Computed values

Q: What does hybrid DFT (HSE06) give for Ag2S2O7 (P-1)?
A: The theoretical largest E_g near the Fermi energy is 3.941 eV and the theoretical energy gap between occupied and unoccupied states is 3.941 eV.

Task: estimate the MACE-MPA-0 (machine-learned potential) result for KAuSeS (I4/m).
Answer: B_0 19 GPa

Q: What does DFT-PBEsol give for a (100) slab of Ga2AlN2As (Imm2) (5.1 Å thick)?
A: The γ_surf is 1.17 J m-2.

Q: What does DFT-PBEsol give for As substituting for Ge (4-fold site) in La2Ni4AgGe3 (C222) (1 in 9)?
A: The substitutional energy is -0.55 eV.